## RuNO2F6 (Cmmm), at 1.5 GPa
r²SCAN+rVV10 results
volume: 11.8 Å³/atom

## Cu2AlGaSe4 (I-4)
PET-OMat-S (machine-learned potential) results
lowest optical phonon at the zone centre (negative if imaginary): 58.38 cm⁻¹

## FrCdCl₃ (#221)
r²SCAN results
volume: 29.5 Å³/atom

## Ta₄Au (#69), -3% (010) biaxial strain
r²SCAN results
density of states within about 0.2 eV of the Fermi level: 0.849 states/eV per atom
energy relative to the unstrained cell: 33.83 meV/atom
mean in-plane stress, positive in tension: -10.13 GPa

## WCoRu (#44)
PET-OMat-S (machine-learned potential) results
volume: 13.6 Å³/atom

## InAlPSb (Pmm2), -2% biaxial strain in the (001) plane
r²SCAN results
volume: 26.7 Å³/atom

## KRhF₆ (#148)
r²SCAN+SOC results
magnetic moment: 0.25 μB/atom

## Rb₄SnP₂ (#166)
GGA-PBEsol results
bulk modulus: 12 GPa